bare W(110), reaction Hf(NEtMe)4 → Hf(NEtMe)3* + NEtMe* (Hf(NEtMe)4 = tetrakis(ethylmethylamido)hafnium), 1.13 nm² cell
functional: optB88-vdW//r2SCAN+rVV10
remark: not checked against measurements
ΔE, separated reactants → adsorbed products, annealed surface: -3.33 eV

rutile (TiO2), potassium at the titanium position, μ_i = μ_i(pure element) for every species
functional: HSE
remark: a hybrid suits this metal reservoir poorly; not checked against measurements
midgap formation energy: 9.45 eV
q minimizing the formation energy E_f(q) at E_F = E_g/2 above the VBM: -3 e
charge-state +1 formation energy (E_F at the VB maximum): 10.81 eV
charge-state -1 formation energy (E_F at the VB maximum): 12.12 eV
charge-state -3 formation energy (E_F at the VB maximum): 14.57 eV

a regular In-O bond near the interface of amorphous SiO2 on amorphous InGaZnO4 (model 2), 0.2 Å into the amorphous SiO2 from interface 2, total charge 0, reaction: In-O + H2O → In-OH + H-O
functional: r2SCAN+rVV10 + transition-state theory with a kT/h prefactor
remark: one path at one site in one model; the bonds that change differ from those named; the reactants have a lower arrangement; not checked against measurements
log₁₀ of the forward reaction rate (s⁻¹) including zero-point energy at 125 °C: 4.0
log₁₀ of the forward reaction rate (s⁻¹) including zero-point energy at 400 °C: 7.9

monoclinic HfO2, carbon at the oxygen position, oxygen site having 4 hafnium neighbours, mean distance 2.20 Å, excess of spin-up over spin-down worth 1 μB at charge -1 and 0 μB at charge -2
functional: HISS
remark: one charge is never the lowest (negative U); such values missed their lab check
relaxation energy in charge state -1, from the equilibrium geometry of charge state -2: 1.04 eV
S_HR in charge state -1, from the geometry of charge state -2: 27
ħΩ (charge -1, -1/-2 configuration coordinate): 31 meV
relaxation energy in charge state -2, from the equilibrium geometry of charge state -1: 1.05 eV
S_HR in charge state -2, from the geometry of charge state -1: 27
ħΩ (charge -2, -1/-2 configuration coordinate): 33 meV

diamond cubic Si (Fd-3m), interstitial Fe, in its lowest form at each charge
functional: r²SCAN
(+/0) level relative to the valence band maximum: 0.14 eV
rate of change with pressure of E_T − E_V for the (+1/0) level: -22 meV/GPa
pressure derivative of the (+1/0) level depth below the conduction-band minimum: 4 meV/GPa
experimental value: Si (Fd-3m): defect level above the valence band = 0.4 eV (single crystal, for Fe, interstitial, donor)

second intermediate in the H3PO4-assisted hydrolysis of the Si–N bond of Si(NH2)(OH)2-NH2 (silicon nitride cluster model) in aqueous solution, 3 further explicit waters, etchant at 1 mol/L, associative path; at this point: adduct
functional: B3LYP-D4/C-PCM
distance between the central Si and the leaving N: 2.008 Å

(0001)-oriented wurtzite AlN between short-circuited nickel-terminated NiAl(001) electrodes, single-domain film of 8 cation layers, abrupt interfaces, CsCl-type NiAl coherently strained to the film
functional: PBEsol on r2SCAN+rVV10 geometries
remark: the same calculation in r2SCAN+rVV10 missed its lab check; the electrode is strained by up to 6.0%; includes any change in the interface's bonding
switching-induced shift of the electron injection barrier (P away from minus toward the electrode): 0.56 eV

YF3(010), reaction Y* + TMEDA(g) → Y(TMEDA)* (TMEDA = tetramethylethylenediamine) at a top Y atom (originally bonded to 8 F), 1.66 nm² cell
functional: rev-vdW-DF2//r2SCAN+rVV10
remark: not checked against measurements
energy change on ligand uptake: -1.08 eV

amorphous SiO2 surface with 4.1 OH groups per nm², band of the twist of CH2 bonded to C and N (mixed with the rock of CH3 bonded to C; 3 modes per cell) at the reacting site before the step O-H* + O-Hf(NEtMe)3* → (O)2Hf(NEtMe)2* + HNEtMe (earlier: Hf(NEtMe)4 binds at O-H and loses NEtMe as HNEtMe), lateral cell size 1.5 nm²
functional: rev-vdW-DF2
remark: such values missed their lab check in r2SCAN+rVV10; one small patch, and a learned potential made the glass
intensity-weighted harmonic frequency ΣI_iω_i/ΣI_i: 1274 cm^-1

isolated system of one neutral helium atom and one neutral nitrogen atom, lowest state found, head-on (180° c.m. scattering), c.m. energies
functional: scalar-relativistic CCSD(T)
remark: not checked against measurements
internuclear separation at closest approach for E = 1 eV: 1.652 Å
internuclear separation at closest approach for E = 3 eV: 1.347 Å
internuclear separation at closest approach for E = 10 eV: 0.747 Å
internuclear separation at closest approach for E = 30 eV: 0.549 Å
internuclear separation at closest approach for E = 100 eV: 0.3753 Å
internuclear separation at closest approach for E = 300 eV: 0.2351 Å

reaction RhCl(CO)2(g) + SiH4(g) → Rh(SiH3)(CO)2(g) + HCl(g)
functional: PBE0-D3(BJ)//ωB97X-D3(BJ)
remark: not checked against measurements
heat of reaction ΔH at 298 K: 24.8 kJ/mol

reaction CH2C(N)CH2O* + O* → CH2C(N)CHO* + OH* on the Cu(111) surface
functional: rev-vdW-DF2
remark: not checked against measurements
ΔE_r (each adsorbed species calculated separately): -0.53 eV

amorphous InZnO_x (In/Zn = 1/3), O atom (neighbours Zn at 1.92 Å (which has 4 O), Zn at 2.01 Å (4 O), Zn at 2.04 Å (4 O), In at 2.09 Å (6 O)), no defects, quench #3, broadening = 1 eV, energy calibrated to expt. ZnO peak
functional: r2SCAN with half a core hole
remark: such values missed their lab check; a learned potential made the glass
rising-edge energy at 0.25 Mb in the O K-edge absorption spectrum: 531.74 eV
E_centroid (O K-edge XAS, 528–548 eV): 538.94 eV
energy of the 1st of 4 peaks in the oxygen K-edge X-ray absorption spectrum: 534.0 eV
O K-edge absorption peak energy (2nd of 4 peaks): 535.9 eV
energy of the 3rd of 4 peaks in the O K-edge XAS spectrum: 538.6 eV
O K-edge XANES peak energy (peak 4 of 4): 542.2 eV

antipolar orthorhombic Pbca Hf0.5Zr0.5O2 with an aluminum cation fraction of 6.25% and a compensating oxygen-vacancy concentration of 1.56% of O sites, on a (001) polar-phase template at -3% epitaxial strain, in its own energetically favored orientation, one Hf15Zr15Al2O63 quasirandom configuration
functional: GGA-PBEsol
remark: not checked against measurements
minimum pseudocubic lattice parameter: 4.864 Å
middle pseudocubic lattice parameter: 5.073 Å
longest pseudocubic lattice constant: 5.253 Å

F-loss channel forming RuF2Cl⁻ in DEA to gaseous RuF3Cl
functional: B2GP-PLYP-D3(BJ)//ωB97X-D3(BJ)
remark: not checked against measurements; a ground state's spin is unsure
0 K thermochemical threshold energy: -0.01 eV

N diffusion from a deeper to a shallower site at Al/Sc-terminated Al3Sc(111), N coverage 4.6 atoms/nm² (4 per cell), most weakly bound atom moving from its most stable subsurface site (depth ≤ 2.15 Å) to its most stable surface site, the rest staying adsorbed
functional: rev-vdW-DF2
remark: not checked against measurements
overall activation energy (no ZPE): 0.72 eV
ZPE correction to the activation energy: -0.02 eV
pre-exponential factor at 300 °C: 7.8e+12 s⁻¹

pristine Ru(0001), band of the symmetric C-H stretch of CH3 bonded to C (one mode per cell) at the reacting site before the step Et* + H* → C2H6 (earlier: C2H6 dissociates at a bond to H), lateral cell size 1.0 nm²
functional: r2SCAN+rVV10
remark: such values missed their lab check in r2SCAN+rVV10
harm. freq.: 2998 cm^-1
anharmonic vibrational frequency in the Morse approximation: 2867 cm^-1
ω_harm (D in place of H): 2154 cm^-1

gaseous MoF5 in the saturated vapor over solid Mo4F20, molecular crystal, space group C2/m, Z = 1 in the primitive cell
functional: r2SCAN+rVV10//rev-vdW-DF2
remark: the same calculation in rev-vdW-DF2 missed its lab check on differences between like compounds; melting and decomposition are ignored; the crystal's vibrations may need more k-points; a very soft mode may overstate the entropy and pressure
mol. frac. at temp. where VP is 1 Torr: 0.0019

the gas-phase dissociation Al(OMe)2 → Al(OMe) + OCH3
functional: CCSD(T)//ωB97X-D3(BJ)
remark: not checked against measurements
energy required to break the bond at T = 0 K: 2.74 eV

bond scission of adsorbed Ta(CH3O)3 that gives Ta(CH3O)2* and CH3O* on the Si-terminated (10-12) surface of TaSi2
functional: RPBE//rev-vdW-DF2
remark: the surface itself rearranges; only an estimate, as no saddle converged
activation energy (E_a) relative to the adsorbed reactant state: 0.78 eV

HCOO adsorbed on Mo(110) precovered with 6.2 O per nm², 1.12 nm² cell
functional: r2SCAN+rVV10//rev-vdW-DF2
remark: the same calculation in rev-vdW-DF2 missed its lab check on clean surfaces
ΔE_form with H2O, CH4 and H2 gases as the energy reference: 0.25 eV
adsorption energy penalty vs. the clean surface (positive = weaker binding): 0.36 eV

amorphous-phase InGaZnO4 with a clean, unfunctionalized surface, etch step *ZnCl + HCl(g) → *ZnCl-Cl + H (on 1 O) (HCl splitting its H-Cl bond; once the site has reacted with 1 HCl), at a site with one Zn that starts bonded to O at 1.96, O at 1.97, O at 2.05 and Cl at 2.30 Å, 1.16 nm² cell
functional: RPBE//r2SCAN+rVV10
remark: not checked against measurements; one patch of a glass that a learned potential made; the reference surface relaxed to a lower form
adsorption energy E_ads before reaction (negative = exothermic): -0.04 eV
energy of the product state with respect to the non-interacting reactants: -0.44 eV

amorphous 2:2:1 indium-gallium-zinc oxide, In atom (bonded to 4 O; 2.52 Å from the defect) at interstitial H (charge -1; as H on metal; nearest metals Ga at 1.6 Å, In at 2.5 Å, Zn at 3.3 Å, Zn at 3.3 Å and In at 3.3 Å)
functional: r²SCAN
remark: such values missed their lab check, which had only other elements; a learned potential made the glass; usually not the lowest form at this charge; the sign means little, as η is near 1
¹¹⁵In NQCC (C_Q): -234 MHz
EFG asymmetry parameter η: 0.95

single Ir adatom on the bare W termination of WC(0001), unreacted adsorbed state
functional: RPBE
remark: the same calculation in r2SCAN+rVV10 missed its lab check
E_b = E_slab + E_atom − E_slab+atom: 6.60 eV